First-principles data

When interstitial Ag in alpha-Al2O3 (R-3c) (in its lowest form at each charge) is calculated with DFT-HSE06 (remark: not checked against measurements), the relaxation volume (charge +2, Fermi level at the valence band top) is 19.1 Å³ and the relaxation volume (charge +2, Fermi level at the conduction band bottom) is 35.5 Å³. When Sn solute atom in the [001]-tilt Σ5 (310) symmetric grain boundary of bcc W (solute concentration at the boundary of 1 atom/0.79 nm²) is calculated with DFT-r2SCAN (remark: not checked against measurements), the free-surface segregation energy from a substitutional site in bulk W (negative if bound) (solute at its most stable site on either fracture surface) is -4.02 eV. When an In atom (bonded to 5 O; to 6 O without the defect; 3.52 Å from the defect) at an O vacancy holding one H (charge -1; as H on metal; the missing O was bonded to 3 Ga; nearest metals Ga at 2.0 Å, Ga at 2.2 Å, Ga at 2.2 Å, Ga at 3.4 Å and In at 3.5 Å) in amorphous indium-gallium oxide (1:5 In:Ga) is calculated with HSE06 on r2SCAN geometries (remark: such values missed their lab check, which had only other elements; a learned potential made the glass; it may ionize in a larger cell; metals trap two of the electrons, and in HSE06 such forms are almost never as stable as charge +1), the quadrupole coupling C_Q of ¹¹⁵In is 189 MHz. When the gas-phase ligand exchange Ni(tmeda)Cl2 + SiH(CH3)3 → NiH(tmeda)Cl + SiCl(CH3)3 (tmeda: tetramethylethylenediamine) is calculated with transition-state theory with Eckart tunneling on PW6B95-D3(BJ)//ωB97X-D3(BJ) (remark: not checked against measurements), the log10 of the rate constant in cm³ molecule⁻¹ s⁻¹ (100 °C, high-pressure limit) is -27.0, the log10 of the rate constant in cm³ molecule⁻¹ s⁻¹ (200 °C, high-pressure limit) is -24.7, the log10 of the rate constant in cm³ molecule⁻¹ s⁻¹ (300 °C, high-pressure limit) is -23.2 and the log10 of the rate constant in cm³ molecule⁻¹ s⁻¹ (400 °C, high-pressure limit) is -22.1. We ran r2SCAN+rVV10 on MgCp2 adsorbed on bare θ-TaN(0001), ending in Ta (1.12 intact molecules per nm²) (remark: partly dissociated, with a bond stretched by over 18%; the surface is metastable, as it has a lower form; at best metastable, as a reacted form is lower in r2SCAN+rVV10) and found that its shortest bond from adsorbate C to surface Ta is 2.08 Å, its largest change in Mg-C bond length on adsorption is 2.463 Å, its largest change in C-C bond length on adsorption is 0.151 Å and its largest change in C-H bond length on adsorption is 0.090 Å. We ran DFT-PBEsol on boundary diffusion of the substitutional-Cl/Ru-site-vacancy pair along the Σ3 (112) symmetric tilt boundary with [1-10] tilt axis in CsCl-type RuAl (remark: not checked against measurements; a path might leave an antisite behind) and found that its migration barrier (along [1-10]) is 2.98 eV, its migration barrier (along [11-1]) is 3.28 eV, its migration barrier in the easiest direction minus the bulk's is 0.62 eV and its migration barrier in the easiest direction minus the bulk's, plus the segregation energy is -0.96 eV. We ran HSE06-D3(BJ)//r2SCAN+rVV10 on the etch step *InF + HF(g) → *InF-F + H (on 1 As) (HF splitting its H-F bond; once the site has reacted with 1 HF) on clean In0.5Ga0.5As(110) surface (A_cell = 1.46 nm²) (remark: its k-points omit Γ, so the gap may be too wide; the alloy is an ordered stand-in) and found that its calculated gap of the thin slab with its surface states (before the step) is 2.01 eV, its highest occupied level of the slab (before the step, relative to vacuum) is -5.80 eV and its lowest unoccupied level of the slab (before the step, relative to vacuum) is -3.79 eV. We ran DFT-HSE06 on a Ge–S defect pair (GeAl–SN) in wurtzite aluminum nitride (P63mc) (ground-state configuration in each charge state) (remark: not checked against measurements) and found that its lowest principal value of the elastic dipole (positive if it expands the crystal) (charge -1, Fermi level at the valence band top) is 27.3 eV, its middle principal value of the elastic dipole (positive if it expands the crystal) (charge -1, Fermi level at the valence band top) is 27.9 eV and its highest principal value of the elastic dipole (positive if it expands the crystal) (charge -1, Fermi level at the valence band top) is 32.1 eV. We ran DFT-r2SCAN on an O atom (bonded to 1 In and 3 Zn; 3.87 Å from the defect) at an O vacancy with one H 2.4 Å away (charge -1; as H on metal; the missing O was bonded to 1 In and 3 Zn; the metals nearest to the vacant site are In at 1.7 Å, Zn at 1.8 Å, Zn at 2.0 Å, Zn at 2.3 Å and In at 3.3 Å) in amorphous indium-zinc oxide (1:3 In:Zn) (remark: such values missed their lab check; a learned potential made the glass; it may ionize in a larger cell; metals trap two of the electrons, and in HSE06 such forms are almost never as stable as charge +1; the sign means little, as η is near 1) and found that its quadrupole coupling C_Q of ¹⁷O is 2.02 MHz and its field-gradient asymmetry η is 0.91. We ran DFT-r2SCAN on a Ga atom (bonded to 4 O and 1 H; to 5 O without the defect; 1.77 Å from the defect) at an O vacancy holding two H (charge +2; as one H on metal and a hydroxyl; the missing O was bonded to 1 In and 2 Ga; nearest metals Ga at 1.8 Å, Ga at 2.0 Å, In at 2.6 Å, In at 3.3 Å and In at 3.3 Å) in amorphous indium-gallium oxide (2:1 In:Ga) (remark: such values missed their lab check; a learned potential made the glass; includes a lasting rearrangement of the glass) and found that its quadrupole coupling C_Q of ⁷¹Ga is 12.4 MHz and its field-gradient asymmetry η is 0.28. When the etch step (*N)2(*NH)SiCl + H2O(g) → (*N)(*NH)SiCl(OH) + *NH (H2O breaking the Si-N back bond (to *N)) on β-phase Si3N4 (0001) surface functionalized with chlorine at 6.0 atoms/nm² and NH at 6.0 groups/nm² (A_cell = 1.50 nm²) is calculated with r2SCAN+rVV10 (remark: charges from the smooth valence density), the total Bader charge of the atoms that came from the gas (with the products adsorbed) is -0.33 e. When amorphous gallium zinc oxide (1:2 Ga:Zn) with one O replaced by N (averaged over sites, Fermi level at E_C, chemical potentials from ½N2 and ½O2) is calculated with DFT-r2SCAN (remark: a learned potential made the glass; not checked against measurements, and a related check on crystals missed), the formation energy (charge +1) is 5.73 eV and the formation energy (charge -1) is 3.71 eV.